Calculated properties

β-Si₃N₄(0001) (NH₂: 6.0/nm², NH: 6.0/nm²), reaction N-H* + SiMe3(NHSiMe3) → N-SiMe2(NHSiMe3)* + CH4 (first ligand exchange), calculated in a cell of 1.50 square nanometers by transition-state theory on HSE06-D3(BJ)//r2SCAN+rVV10 with a ωB97M-V cluster correction (remark: r2SCAN+rVV10 missed its lab check on barriers) → log10(k/s⁻¹) from the adsorbed state at 100 °C -19.6, log10(k/s⁻¹) from the adsorbed state at 200 °C -13.0, log10(k/s⁻¹) from the adsorbed state at 300 °C -8.8, log10(k/s⁻¹) from the adsorbed state at 400 °C -5.8
GaN, Fe replacing Ga (FeGa), most stable configuration of each charge state by HSE (remark: not checked against measurements) → ΔEf (q = 0) at a hydrostatic volume change ΔV/V0 = -1.5% 18 meV, ΔEf (q = 0) at a hydrostatic volume change ΔV/V0 = +1.5% -18 meV, ΔE_form (-2% biaxial strain, (001) plane, q = 0) 36 meV, ΔE_form (+2% biaxial strain, (001) plane, q = 0) -52 meV, ΔE_form (-1% strain, uniaxial stress ∥ [100], q = 0, most stable orientation) 6 meV, ΔE_form (+1% strain, uniaxial stress ∥ [100], q = 0, most stable orientation) -9 meV
amorphous oxide with a metal composition of In:Ga:Zn = 2:1:1, Zn atom (bonded to 5 O; to 4 O without the defect; 3.50 Å from the defect) at an O vacancy (charge 0; the missing O was bonded to 4 In; nearest metals In at 1.9 Å, In at 2.2 Å, In at 2.6 Å, In at 2.7 Å and Zn at 3.2 Å) by r²SCAN (remark: such values missed their lab check; a learned potential made the glass; the sign means little, as η is near 1) → ⁶⁷Zn C_Q -26.0 MHz, asymmetry ηQ of the quadrupole coupling tensor 0.90
clean, dimerized Si₀.₅Ge₀.₅(100) with p(2x2) dimer buckling, surface Ge atom (bonded to 3 Si, and to C of the adsorbate; 0.5 Å below the adsorbate-free surface's top heavy atom) beside intact adsorbed hexafluoroacetylacetone (enol), adsorbed at a surface density of 0.82 × 10¹⁴ per cm² by r2SCAN+rVV10 (remark: one random arrangement of the alloy) → distance from Ge to its nearest bonded Si neighbour 2.39 Å, longest Ge–Si bond length 2.41 Å, Ge–C(ads) bond length 2.03 Å